First-principles data

Within HSE06 + spin-orbit coupling, electrons in BiAlS3 (P21/c) is found to have a thermopower S with 1e+18 carriers/cm³ at 600 K of -717 μV/K, a thermopower S with 1e+19 carriers/cm³ at 600 K of -518 μV/K, a thermopower S with 1e+20 carriers/cm³ at 600 K of -320 μV/K and a thermopower S with 1e+21 carriers/cm³ at 600 K of -125 μV/K. Holes in Cs2SiAs2 (Ibam) was studied in HSE06 + spin-orbit coupling, where its thermopower S with 1e+18 carriers/cm³ at 600 K equals 580 μV/K, its thermopower S with 1e+19 carriers/cm³ at 600 K equals 383 μV/K, its thermopower S with 1e+20 carriers/cm³ at 600 K equals 199 μV/K and its thermopower S with 1e+21 carriers/cm³ at 600 K equals 66 μV/K.